formula	case	method	remark	result
a-InGaZnO4 (cooling rate 270 K/ps)	O atom (bonded to 1 In, 2 Ga and 1 Zn; 2.53 Å from the defect) at an O vacancy holding one H (charge +1; as H on metal; the missing O was bonded to 1 In and 2 Zn; nearest metals Zn at 1.8 Å, In at 2.2 Å, Zn at 2.3 Å, In at 2.8 Å and Ga at 3.1 Å)	DFT (r2SCAN)	such values missed their lab check; a learned potential made the glass; includes a lasting rearrangement of the glass	quadrupole coupling C_Q of ¹⁷O 1.76 MHz; field-gradient asymmetry η 0.09
non-crystalline In-Ga oxide of metal composition In:Ga = 1:1	O atom (bonded to 1 In and 2 Ga at 1.82 to 2.21 Å), quenched, defect-free, sample ID 2	r2SCAN with semicore states	such values missed their lab check; a learned potential made the glass	quadrupole coupling C_Q of ¹⁷O 4.45 MHz
amorphous oxide with a metal composition of In:Ga:Zn = 4:1:1	O atom (bonded to 3 In and 1 Zn at 2.03 to 2.33 Å), quenched, defect-free, sample ID 4	HSE06 on r2SCAN geometries	such values missed their lab check; a learned potential made the glass	quadrupole coupling C_Q of ¹⁷O 2.09 MHz
amorphous oxide with a metal composition of In:Ga:Zn = 2:2:1	O atom (bonded to 1 In, 1 Ga and 2 Zn; to 1 Ga and 2 Zn without the defect; 3.06 Å from the defect) at interstitial H (charge +1; as a hydroxyl; nearest metals Zn at 2.3 Å, Zn at 2.5 Å, In at 2.7 Å, Ga at 2.9 Å and Ga at 3.0 Å)	LAK on r2SCAN geometries	such values missed their lab check; a learned potential made the glass; includes a lasting rearrangement of the glass; the sign means little, as η is near 1	quadrupole coupling C_Q of ¹⁷O 2.19 MHz